DFT results

Calculations on KFeSe2 [C2/c, No. 15] (-1% biaxial strain in the (001) plane) with PBEsol yield a total magnetic moment per atom of 0.00 μB per atom.